Formula, Symmetry, Case, Method, Remark, Result
"O3 adsorbed on hydroxylated monoclinic ZrO2(-111), with 2.3 terminal OH, 2.3 bridging OH and 2.3 H2O per nm²", -, "coverage 0.75 × 10¹⁴ cm⁻², molecular state", HSE06-D3//r2SCAN+rVV10, not checked against measurements, ΔE_ads (negative means binding) -0.39 eV
amorphous ZrO2 on an amorphous SiO2 substrate, -, Si atom (bonded to 1 H at 1.44 Å and 3 O at 1.60 to 1.64 Å; bonded to the added H; 3.0 Å into the amorphous SiO2 from the interface) at interstitial H (charge -1; 2.5 Å into the amorphous SiO2 from the interface) in a stack, r2SCAN ΔSCF on HSE06 geometries, atoms' shifts narrowly missed their lab check; one small model of the interface; the frozen core made Si's shifts 12% too large in test molecules; not converged with the cell's size, Si 2p CLS vs. the same atom with the defect absent -0.88 eV
amorphous SiO2 on an amorphous InGaZnO4 substrate, -, O atom (bonded to 3 Si at 1.76 to 1.81 Å; 4.7 Å from the defect's centre; 5.7 Å into the amorphous SiO2 from the other interface) at an O vacancy (charge +2; 3.0 Å into the amorphous SiO2 from the interface) in a stack, HSE06 ΔSCF, atoms' shifts narrowly missed their lab check; one small model of the interface; includes a wider rearrangement of the stack; atoms move off their sites; includes this model's interface dipole; not converged with the cell's size, O 1s binding energy shift relative to the average inside the defect-free amorphous InGaZnO4 4.61 eV
NiSi, "Pnma, orthorhombic", "MnP structure with b < a < c, strained uniaxially along the (001) normal, no lateral cell relaxation", RPBE, "not well converged with the k-mesh, so an early peak may not be real", true stress in tension at 1.2% strain 2.56 GPa; true stress in tension at 3% strain 6.12 GPa; true stress in tension at 6% strain 11.0 GPa; true stress in tension at 9% strain 14.8 GPa
wurtzite GaN, P63mc, "As on N's site next to Mn on Ga's site, charge -1, spin 5/2, about C3v symmetry, nucleus: Mn with 3 N at 2.05 Å and 1 As at 2.35 Å, part of the defect and with the most spin", DD-PBE0 on HSE06 geometries, "transition-metal guests' couplings missed their lab check; the orbital term is left out, and may be large", isotropic ⁵⁵Mn HFC a_iso -83.1 MHz; dipolar part T of the ⁵⁵Mn hyperfine interaction (A∥ = a_iso + 2T) -2.20 MHz
zincblende GaAs, -, "complex formed by O incorporated on the As sublattice and Sn incorporated on the Ga sublattice (OAs–SnGa), minimum-energy configuration at every charge state", r2SCAN, the pair may not be bound, "minimum principal component of the elastic dipole tensor, charge state +2, Fermi level at the valence band maximum (positive for expansion) -3.2 eV; intermediate principal value of the elastic dipole tensor (positive = expansive) for charge state +2, Fermi level at the VBM -2.7 eV; maximum eigenvalue of the elastic dipole tensor P_ij for q = +2 and E_F = E_VBM (positive = expansive) 7.0 eV"
vapor-phase conversion of Al(C2H5)3 and NH2 into Al(CH3CH)(C2H5)2 and NH3 by an abstraction mechanism, -, -, ωB97X-D3(BJ), -, entropy of reaction at 298 K and 1 bar 7.7 J/(mol K); ZPE correction to ΔH_rxn 7.2 kJ mol⁻¹
polar orthorhombic (Pca21) Hf0.5Zr0.5O2 with Y on 6.25% of the cation sites and P on 6.25% of the cation sites, -, "stress-free, one quasi-random Hf14Zr14Y2P2O64 cell", HSE06, -, "average clamped static dielectric constant 25.4; ε_aa(0) at fixed strain, a being the long axis 20.9; static relative permittivity ε_r along the b axis at constant strain 23.8; clamped static relative permittivity along the polar axis c 31.6"
beta-Si3N4, -, "complex formed by C incorporated on the Si sublattice and Hf incorporated on the Si sublattice (CSi–HfSi), -1 charge state, S = 1/2, symmetry close to Cs", HSE06, -, total net spin on carbon atoms 0.63 electrons; total net spin on hafnium atoms 0.03 electrons; total net spin on nitrogen atoms 0.22 electrons; total net spin on silicon atoms 0.12 electrons
reaction Ru(cymene)(tmm)* + O* → Ru(cyclo[C(CH(CH3)2)CHCHC(CH2)CHCH])(tmm)* + OH* on Ru(0001) precovered with 5.0 O per nm², -, "1.59 nm² cell, cymene: p-cymene, tmm: trimethylenemethane", optB88-vdW//rev-vdW-DF2, the same calculation in rev-vdW-DF2 missed its lab check on clean surfaces' barriers, transition-state energy relative to the separately adsorbed reactants 1.36 eV
a-SiO2 carrying 1.4 free OH nm⁻², -, "reaction Si(OiPr)3* + iPrOH(g) → Si(OiPr)4* + H* (on O) at a top Si atom (originally bonded to 4 O), surface unit cell of 1.45 nm²", HSE06-D3(BJ)//r2SCAN+rVV10, "not checked against measurements; a state may be metastable; another Si also takes a fifth neighbour, which the equation doesn't show; one patch of a glass that a learned potential made; the site is in a strained three-membered ring; the surface is metastable, as it has a lower form", reaction energy of ligand uptake -0.37 eV
"metal-insulator-metal stack (monoclinic HfO2(010), W(110) electrodes, O excess of 5.6 atoms/nm²)", -, Hf atom (bonded to 6 O at 1.96 to 2.61 Å; 2.8 Å from the defect's centre; 2.8 Å into the monoclinic HfO2(010) from the electrode's outer plane) at an O vacancy (3.9 Å into the monoclinic HfO2(010) from the electrode's outer plane) in a stack, r2SCAN ΔSCF, "atoms' shifts narrowly missed their lab check; one small model of the interface; includes a wider rearrangement of the stack; without the defect, a final state screened by an electron from the metal, up to 1 eV under the poorly screened one; a final state screened by an electron from the metal, up to 1 eV under the poorly screened one; the frozen core made Hf's shifts 21% too large in test molecules", Hf 4f CLS vs. the same atom with the defect absent -1.07 eV
amorphous InGaZnO_x (In/Ga/Zn molar ratio 1/1/2), -, "O atom (bonded to 1 In, 1 Ga and 2 Zn; 2.67 Å from the defect) at interstitial H (charge -1; as H on metal; nearest metals Zn at 1.6 Å, Zn at 1.9 Å, Ga at 2.5 Å, Zn at 2.6 Å and Ga at 3.0 Å)", r2SCAN, "not checked against measurements; a learned potential made the glass; usually not the lowest form at this charge; without the cell's charged background, about 0.2 eV higher per unit of positive charge; with the core hole its sign may differ", "ΔE_B(O 1s, initial state) with respect to the pristine-film O average -0.28 eV; change in the atom's initial-state O 1s binding energy on introducing the defect -0.08 eV"
P3̅m1 HfS2 with V at 1.7×10²¹ cm⁻³ on 11.1% of Hf sites, -, "non-SOC calculation, bulk layered phase, ordered array of charge-neutral dopants, undoped lattice constants from r2SCAN+rVV10", HSE06 on r2SCAN+rVV10 geometries, not checked against measurements; one dopant per cell can't show mixed charge states, free carriers per dopant in the host bands 0.00
"etch reaction of Ge(GeH3)3-GeH3 with NH4⁺/HF2⁻ (germanium cluster model, Ge-Ge bond breaking, aqueous)", -, "3 extra explicit H2O, [preassociated etchant] = 1 M, direct route, no adduct", r2SCAN-D4/SMD//B3LYP-D4, this method missed its lab check; the change with temperature is unreliable; ωB97M-V's barriers for Ge and SiGe are far above those from measured etch rates, "log10 k (Eyring, per bond, k in s⁻¹, 80 °C, 1 M preassociated etchant) -13.4"
Zn4SeS3, "P-43m, cubic", "Co incorporated on the Zn sublattice (CoZn), ordered phase of the alloy", r2SCAN with HSE06 band edges, less sure for a partly filled d or f shell; the host's gap may be too narrow; this method missed its lab check, (0/−) thermodynamic transition level above the valence band edge 2.53 eV; (0/−) thermodynamic transition level below the conduction band edge 0.50 eV
amorphous ternary oxide containing indium and gallium in a mole ratio of 2 to 1, -, "Ga atom (bonded to 4 O at 1.78 to 1.91 Å), non-defective cell, melt-quench realization 7", HSE06 on r2SCAN geometries, such values missed their lab check; a learned potential made the glass, C_Q (e²qQ/h) of ⁷¹Ga -24.4 MHz
ZrN, "Fm-3m, cubic", "[111] tensile test at a constant confining pressure of 4 GPa, other stresses relaxed, stress and strain measured from the hydrostatically compressed state", RPBE, past the first instability in r2SCAN, true stress in tension at 37.5% strain 86.3 GPa; true stress in tension at 40% strain 87.6 GPa; true stress in tension at 42.5% strain 88.1 GPa; true stress in tension at 45% strain 87.3 GPa; true stress in tension at 47.5% strain 85.6 GPa
Cl substituting for Al at the coincidence interface of NiAl(110) with N-terminated wurtzite AlN(000-1), -, "one solute atom per 0.93 nm², matched at 8:11 surface cells, rotated by 12.4°, AlN strained by 3.7% and -2.7%", PBEsol, "not checked against measurements; an idealized interface, with no sites tried inside the AlN; the solute relaxes over 1 Å off that site", "ΔE_seg for the lowest-energy segregation site, bulk NiAl substitutional reference (negative = attractive) -2.96 eV"
O interstitial at the SiO2/Si0.75Ge0.25(001) interface (Si0.75Ge0.25 strained to Si), -, "1.9 Å into amorphous SiO2 from interface 1, bonded to 1 Ge + 2 Si at charge +1 and to 2 Si at charge -2", HSE06, one site in one model; its depth differs with its charge, "net spin polarization N↑ − N↓ in charge state +1 1 Bohr magnetons; d(O–Si), shortest bond of the O atom, q = +1 1.696 angstrom; IAO charge of the O atom, charge state +1 -0.85 e; largest atomic Hirshfeld spin population, on Ge, charge state +1 0.39 Bohr magnetons"
second transition state in the aqueous oxidation of the Si-H bond of Si(OSiH3)2(SiH3)-H (a cluster model of silicon's native oxide) by H2O2 with NH3, -, "3 further explicit waters, etchant at 1 mol/L, its parts already together, multistep oxidation; at this point: H-O forms, Si-H breaks, O-O breaks and H transfer", B3LYP-D4/C-PCM, -, length of the Si–H bond to the leaving group 1.625 angstrom; abs(ν_imag) 652 cm-1
"Mo(110) covered by a half-monolayer O adlayer in threefold hollows, (2×1) periodicity", -, "one impact of a neutral 50 eV Ar atom, incident at 55° from the normal, on a line that passes 1.28 Å from O 1.1 Å above the top and 1.56 Å from Mo at the top, slab at 0 K", r2SCAN molecular dynamics, "one trajectory, not a mean", largest depth attained by Ar along the inward normal from the uppermost host atom (negative above it) -1.69 angstrom; minimum projectile–Mo distance along the trajectory 2.00 angstrom; minimum projectile–O distance along the trajectory 1.63 angstrom; maximum recoil energy of any Mo target atom 2.33 eV; maximum recoil energy of any O target atom 4.82 eV
Si–Si bond scission in SiHF2-SiH3 (Si cluster model) by aqueous F⁻ in the presence of NH4⁺, -, "explicit solvation by 3 extra waters, 1 molar etchant in preassociated form, associative channel", ωB97M-V/SMD//B3LYP-D4, this method missed its lab check, gas-phase ΔE_el part of the activation Gibbs energy at 25 °C 168.9 kJ mol⁻¹; continuum solvation contribution to ΔG‡ at 25 °C -100.0 kJ mol⁻¹; ZPE contribution to ΔG‡ at 25 °C -1.4 kJ mol⁻¹; thermal enthalpy correction to ΔG‡ (excluding ZPE) at 25 °C -3.8 kJ mol⁻¹; entropy term (-TΔS) of the free energy barrier at 25 °C 7.8 kJ mol⁻¹
"Al(CH3)3* → Al(CH3)2* + CH3* on the (110) face of IrAl, Al/Ir-terminated, with 2.9 CH2CHCH2 nm⁻² preadsorbed", -, 1.02 nm² surface supercell, harmonic transition-state theory on optB88-vdW//rev-vdW-DF2, "the same calculation in rev-vdW-DF2 missed its lab check on clean surfaces' barriers; a bond is so stretched that an adsorbate may be little more than its pieces; an adsorbed state may be short-lived; it may split as it lands; no saddle, as the path falls straight to the products", log10(k_f/s⁻¹) at 200 °C 11.7; log10(k_f/s⁻¹) at 300 °C 11.8; log10(k_f/s⁻¹) at 400 °C 12.0